reaction dmpd* → CH3C(CH)CHC(CH2)CH3* + H* on Ru(0001), dmpd: 2,4-dimethylpentadienyl / r2SCAN+rVV10//rev-vdW-DF2 (remark: not checked against measurements) / energy of reaction with all species adsorbed separately: -0.46 eV
N(CH3)2 transfer from adsorbed MoO(N(CH3)2) to the Mo(321) surface (leaving adsorbed MoO) / r2SCAN+rVV10//rev-vdW-DF2 (remark: this method puts whole depositions too far uphill) / energy of reaction with all species adsorbed separately: -0.54 eV